DFT results

Q: What does r2SCAN meta-GGA give for a Ga atom (with a share of the trapped electrons; neighbours O at 1.91, 1.92, 2.10 and 2.17 Å; nearest metal Ga at 2.40 Å; 4.66 Å from the defect) at interstitial H (charge -1; as a hydroxyl; nearest metals Ga at 2.3 Å, Ga at 2.4 Å, Ga at 2.4 Å, Zn at 2.7 Å and Ga at 3.1 Å) in amorphous Ga-Zn-O with Ga:Zn = 5:1 (remark: a learned potential made the glass; metals trap two of the electrons; includes a lasting rearrangement of the glass)?
A: The sphere-projected s population difference for the same atom (defective minus defect-free) is 0.08.

Task: estimate the r2SCAN meta-GGA result for an In atom (with a share of the trapped electrons; neighbours O at 2.04, 2.09 and 2.11 Å; nearest metal In at 2.88 Å; 1.65 Å from the defect) at an O vacancy (charge 0; the missing O was bonded to 3 In; nearest metals In at 1.6 Å, In at 1.7 Å, In at 2.0 Å and In at 3.8 Å) in amorphous In-Zn-O with In:Zn = 5:1 (remark: a learned potential made the glass).
Answer: sphere-projected s population difference for the same atom (defective minus defect-free) 0.11

Task: estimate the r2SCAN meta-GGA result for a Ga atom (with a share of the trapped electrons; neighbours O at 1.87, 1.91 and 1.93 Å; nearest metal Ga at 2.49 Å; 2.54 Å from the defect) at interstitial H (charge -1; as a hydroxyl; nearest metals Ga at 2.5 Å, Zn at 2.6 Å, Zn at 2.8 Å, Zn at 2.8 Å and Ga at 3.1 Å) in amorphous Ga-Zn-O with Ga:Zn = 1:1 (remark: a learned potential made the glass; metals trap two of the electrons; includes a lasting rearrangement of the glass).
Answer: sphere-projected s population difference for the same atom (defective minus defect-free) 0.10

Task: estimate the r2SCAN meta-GGA result for an In atom (with a share of the trapped electrons; neighbours O at 2.09, 2.21, 2.30 and 2.38 Å; nearest metal In at 3.06 Å; 1.84 Å from the defect) at an O vacancy with one H 2.8 Å away (charge -1; as H on metal; the missing O was bonded to 4 In; the metals nearest to the vacant site are In at 1.8 Å, In at 2.1 Å, In at 2.1 Å, In at 2.6 Å and In at 3.7 Å) in In2O3 in the amorphous phase (remark: a learned potential made the glass; it may ionize in a larger cell; metals trap two of the electrons, and in HSE06 such forms are almost never as stable as charge +1).
Answer: sphere-projected s population difference for the same atom (defective minus defect-free) 0.15